DFT results

| Compound | System | Theory | Remark | Binding energy offset of the hafnium 4f7/2 photoemission peak from the substrate's own peak [eV] |
|---|---|---|---|---|
| amorphous HfO2 with 6.7 F per nm² | surface Hf atom (bonded to 5 O and F, and to N of the adsorbate; 3.4 Å below the adsorbate-free surface's top heavy atom) beside intact adsorbed NF3, coverage 0.84 per nm² | HSE06 ΔSCF on r²SCAN+rVV10 geometries | its lab check passed, but had no case like this; one small patch, and a learned potential made the glass; the surface is metastable, as it has a lower form; at best metastable, as a reacted form is lower; less sure for a transition metal in a compound | 0.71 |